Calculated properties

r²SCAN gives Al₅O₆(BO₃) [Cmc2₁] (T = 600 K) a 3rd-order/2nd-order force ratio in percent for thermal displacements with classical statistics of 17, a Γ_4ph as a percentage of Γ_total for heat-carrying phonons of 15 and a percentage of lattice thermal conductivity from wave-like tunnelling of 25.
r²SCAN gives HfZr₂C₃ [P3̄m1] a mean onsite force constant of the hafnium atoms of 279 N/m, a mean onsite force constant of the zirconium atoms of 280 N/m and a mean onsite force constant of the carbon atoms of 210 N/m.